PET-OMat-S (machine-learned potential) run on Cu2CaSr (space group Amm2) finished: G_Hill = 16.41 GPa, Young's modulus (Voigt–Reuss–Hill average) = 41.85 GPa, ν_H = 0.275, longitudinal wave velocity of the polycrystalline aggregate = 3.608 km s⁻¹, polycrystalline shear wave velocity = 2.010 km s⁻¹, elastic-constant Debye temperature T_D = 224.8 K
PET-MAD-S 1.6 (machine-learned potential) run on Mo2WTaAs4 (space group Pmm2) finished: G_Hill = 115.2 GPa, Young's modulus (Voigt–Reuss–Hill average) = 284.6 GPa, ν_H = 0.235, longitudinal wave velocity of the polycrystalline aggregate = 5.550 km s⁻¹, polycrystalline shear wave velocity = 3.266 km s⁻¹, elastic-constant Debye temperature T_D = 423.6 K
PET-OMat-S (machine-learned potential) run on Rb2AsBr5 (space group I4mm) finished: G_Hill = 4.54 GPa, Young's modulus (Voigt–Reuss–Hill average) = 11.56 GPa, elastic constant C11 = 14.78 GPa, elastic constant C12 = 4.89 GPa, elastic constant C13 = 6.05 GPa, elastic constant C33 = 13.10 GPa
rigid-ion Morse (force field) run on Ca2GeO4 (space group Fddd) finished: G_Hill = 37.18 GPa, Young's modulus (Voigt–Reuss–Hill average) = 98.24 GPa, ν_H = 0.321, longitudinal wave velocity of the polycrystalline aggregate = 6.267 km s⁻¹, polycrystalline shear wave velocity = 3.218 km s⁻¹, elastic-constant Debye temperature T_D = 441.8 K
PET-OMAD-S (machine-learned potential) run on LaBa3 (space group Pmm2) finished: G_Hill = 6.43 GPa, Young's modulus (Voigt–Reuss–Hill average) = 16.07 GPa, ν_H = 0.251, longitudinal wave velocity of the polycrystalline aggregate = 2.011 km s⁻¹, polycrystalline shear wave velocity = 1.160 km s⁻¹, elastic-constant Debye temperature T_D = 105.6 K
PET-OMat-S (machine-learned potential) run on HfZrNi4Cu6 (space group Immm) finished: G_Hill = 62.58 GPa, Young's modulus (Voigt–Reuss–Hill average) = 165.0 GPa, highest phonon frequency at q = 0 for the cell used in the calculation = 357.7 1/cm, energy relative to the composition-weighted average of ZrNi2Cu3 and HfNi2Cu3 in their P6/mmm forms = 0.199 meV per atom, ν_H = 0.318, longitudinal wave velocity of the polycrystalline aggregate = 5.052 km s⁻¹
PET-OMat-S (machine-learned potential) run on ZnRu6Si (space group P4/mmm) finished: G_Hill = 71.51 GPa, Young's modulus (Voigt–Reuss–Hill average) = 195.5 GPa, elastic constant C11 = 302.7 GPa, elastic constant C12 = 248.2 GPa, elastic constant C13 = 187.4 GPa, elastic constant C33 = 350.6 GPa
SevenNet-l3i5 (machine-learned potential) run on Ni6Ru3WMo2 (space group C2/m) finished: G_Hill = 71.42 GPa, Young's modulus (Voigt–Reuss–Hill average) = 195.1 GPa, highest phonon frequency at q = 0 for the cell used in the calculation = 256.0 1/cm, energy relative to the composition-weighted average of WRuNi2 and MoRuNi2 in their P4/mmm forms = 1.701 meV per atom, ν_H = 0.366, longitudinal wave velocity of the polycrystalline aggregate = 5.512 km s⁻¹
PBEsol run on Rb2MgZnF6 (space group Fm-3m) finished: G_Hill = 41.29 GPa, Young's modulus (Voigt–Reuss–Hill average) = 104.9 GPa, elastic constant C11 = 126.5 GPa, elastic constant C12 = 51.25 GPa, elastic constant C44 = 43.91 GPa
r²SCAN run on MoCrCa2O8 (space group I-4m2) finished: G_Hill = 30.47 GPa, Young's modulus (Voigt–Reuss–Hill average) = 81.20 GPa, highest phonon frequency at q = 0 for the cell used in the calculation = 945.5 1/cm, energy relative to the composition-weighted average of CaCrO4 and CaMoO4 in their I41/amd forms = -0.407 meV per atom, ν_H = 0.333, longitudinal wave velocity of the polycrystalline aggregate = 5.955 km s⁻¹
MACE-MPA-0 (machine-learned potential) run on Ga2ScZr6C3 (space group C2/m) finished: G_Hill = 36.35 GPa, Young's modulus (Voigt–Reuss–Hill average) = 94.73 GPa, ν_H = 0.303, longitudinal wave velocity of the polycrystalline aggregate = 4.612 km s⁻¹, polycrystalline shear wave velocity = 2.451 km s⁻¹, elastic-constant Debye temperature T_D = 313.7 K
EAM (force field) run on CuAgPt (space group P3m1) finished: G_Hill = 50.65 GPa, Young's modulus (Voigt–Reuss–Hill average) = 136.3 GPa, elastic constant C11 = 256.1 GPa, elastic constant C12 = 131.8 GPa, elastic constant C13 = 88.06 GPa, elastic constant C33 = 213.5 GPa